DFT results

dried a-SiO2 with strained, exposed Si sites and 1.4 free OH/nm², reaction Hf(NEtMe)4 → Hf(NEtMe)3* + NEtMe* (with further changes of bonds, opening one of the surface's Si-O bonds; Hf(NEtMe)4 = tetrakis(ethylmethylamido)hafnium), lateral cell area 1.45 nm², under 10 Pa of gas
functional: transition-state theory on r2SCAN+rVV10
remark: this method missed its lab check on sticking probabilities; a higher saddle may lie on the way; an upper limit; no saddle was found; one patch of a glass that a learned potential made; other bonds change too; the slab has a lower form
lg(r_net / s⁻¹) per site, competing pathways excluded, T = 150 °C: 4.1
lg(r_net / s⁻¹) per site, competing pathways excluded, T = 250 °C: 4.1
lg(r_net / s⁻¹) per site, competing pathways excluded, T = 350 °C: 4.0
lg(r_net / s⁻¹) per site, competing pathways excluded, T = 450 °C: 4.0